Simulation summary

Within r2SCAN+rVV10, polar o-ZrO₂ with 3.12% of the cations replaced by Sr and 1.56% of the O sites left vacant as compensation ((001) film at +2% biaxial strain, one quasi-random Zr31SrO63 cell) is found to have a Bader charge of Sr (average) of 1.60 e, a Bader charge of Zr (average) of 2.69 e and a Bader charge of O (average) of -1.35 e.